Calculated properties

| crystal | space group | system | functional | average volume per atom [Å³ per atom] |
|---|---|---|---|---|
| Gd2C | R-3m | - | DFT (PBEsol) | 23 |
| ordered Cd0.2Zn0.8O | I4/mmm | (001) biaxial strain, ε = +1% | hybrid DFT (HSE06) | 11 |